First-principles data

At the r2SCAN level, AlOZr6 (R-3) shows a magnetic moment of 0.00 μB/atom.

According to r2SCAN, antifluorite K2O has a magnetic moment of 0.00 μB/atom.